{"formula": "trigonal Mo2S3Te5Ti2", "sg": "P3m1, No. 156", "xc": "r2SCAN+rVV10", "formation energy [eV per atom]": -0.72}
{"formula": "tetragonal MgSe5Sn4", "sg": "I4/m, No. 87", "xc": "DFT-LDA", "remark": "doubtful: it includes the strain energy of another functional's geometry", "formation energy [eV per atom]": -0.55}